Compound & Symmetry & System & Method & Typical Re–Re nearest-neighbor distance [Å] & Typical d$_{NN}$(Re→Al) [Å] & Typical d$_{NN}$(Re→Ru) [Å] & Typical Al–Al nearest-neighbor distance [Å] & Typical d$_{NN}$(Al→Ru) [Å] & Typical Ru–Ru nearest-neighbor distance [Å] \\
\hline
AlRu & Pm-3m & randomly distributed substitutional Re on Al sites, 2.8 per 100 lattice sites, or 6% of the Al sites & PBEsol & 4.75 & 2.96 & 2.53 & 2.95 & 2.57 & 2.97 \\